Calculated properties

formula, symmetry, system, functional, remark, result
Ge3Si5C6, P1, "B substituting for C (site 6 of 6), 1 in 12", GFN1-xTB (tight binding), -, average DOS within approximately ±0.4 eV of the Fermi level 0.032 states/eV per atom
Au5SiSb, P4/mmm, "Pt substituting for Au (12-fold site), 1 in 20", N12, -, average DOS within approximately ±0.4 eV of the Fermi level 0.280 states/eV per atom
GaNi₃Y₄, Pmm2, -, AM05, doubtful: it includes the strain energy of another functional's geometry, E_form -0.5 eV per atom
hexagonal BN, -, "lead atom occupying a boron lattice site, 1 in 24", r²SCAN, -, total magnetic moment per cell 1 Bohr magnetons; largest single-site spin moment (m_max) 0.170 Bohr magnetons
Al₂Nb₃C, P4₁32, "calcium atom occupying a niobium lattice site, 1 in 12", AM05, doubtful: it includes the strain energy of another functional's geometry, substitutional energy 2.8 eV
CrCuSrS₃, P2₁/m, "neutral native copper interstitial, 24-atom cell", GGA-PBEsol, "doubtful: the moment doesn't fit the electron count, so bands are partly filled on this k-mesh", calculated energy gap between occupied and unoccupied states 0.000 eV
Pd₁₃Pt₃, Amm2, "neutral interstitial helium, 32-atom cell", r²SCAN, -, displacement d_max of the most displaced host atom 0.169 angstrom
Zn₃HgCd₂Se₆, P3m1, "antimony atom occupying a cadmium lattice site (site 2 of 2), 12.5% Sb", HSE, -, calculated widest gap in the density of states around EF 1.020 eV; calculated energy gap between occupied and unoccupied states 0.000 eV
Sn₄Pd, C2/m, "antimony atom occupying a tin lattice site (site 3 of 3), 1 in 24", r²SCAN, doubtful: it includes the strain energy of another functional's geometry, substitutional energy 0.2 eV
Ti₂ZrHfS₈, C2/m, "atomically thin sheet, 2 layers", rVV10, -, ionization potential (IP) 6.3 eV
PbBaCl₄, P4/mmm, "(101)-oriented surface, 8.2 Å film", v2-sregTM, -, ionization potential (IP) 7.0 eV
Al₃NiPt, P3m1, -, r2SCAN+rVV10, -, average DOS within approximately ±0.2 eV of the Fermi level 0.191 states/eV per atom
Ir12Ni3Ru, Immm, -, r²SCAN, -, average nearest-neighbor distance around Ru (CN = 12) 2.685 angstrom
TiHfTe₂, P6̄2m, -, DFT-LDA, doubtful: it includes the strain energy of another functional's geometry, mixing energy relative to TiTe and HfTe in the P6̄m2 structure 19.97 meV per atom
RuFeIr3, -, "(001) film, about 10 Å thick (on the ordered crystal's own axes), with Co for the outermost Ir", PBEsol+DMFT, -, largest local d moment surviving at long times in the paramagnet 1.115 Bohr magnetons; max. d-shell μ_inst 2.150 Bohr magnetons; mass enhancement m*/m 1.864
Ti3CuGa3, C2/m, -, GGA-PBEsol, -, elastic Debye temperature θD 425.8 K
Hf2RuAl3, R-3m, "neutral C interstitial, 24-atom cell", MN15-L, -, average DOS within approximately ±0.4 eV of the Fermi level 0.614 states/eV per atom
LiSb₃O₄Cl₂, Amm2, -, HISS, -, calculated energy gap 3.4 eV
ilmenite SnZnO₃, -, "(101̄1)-oriented surface, 17.5 Å film", r²SCAN, -, CBM depth below vacuum 5.2 eV
RaCo2F6, P-31m, -, GGA-PBEsol, -, largest single-site spin moment (m_max) 2.676 Bohr magnetons
Fe4Cu3CdO12, Im-3, "neutral Cu-on-Fe antisite, 40-atom cell", GAM, -, average DOS within approximately ±0.4 eV of the Fermi level 0.356 states/eV per atom; spin polarization around the Fermi energy -10.33 %; total magnetic moment per cell 22 Bohr magnetons; largest single-site spin moment (m_max) 3.626 Bohr magnetons
Ga3Al2N2P3, Cm, "neutral Ga vacancy (site 1 of 3), 30-atom cell", DFT-LDA, -, total magnetic moment per cell 0.996 Bohr magnetons; largest single-site spin moment (m_max) 0.430 Bohr magnetons
Pb₃Mg₂S₃Se₂, R3̄m, "(112̄0)-oriented surface, 8.0 Å film", rSCAN, doubtful: it includes the strain energy of another functional's geometry, surface energy per unit area 0.3 J m-2
YAgCuIn, F-43m, "(110) surface, 9.5 Å film", r²SCAN, -, surface energy per unit area 1.2 J m-2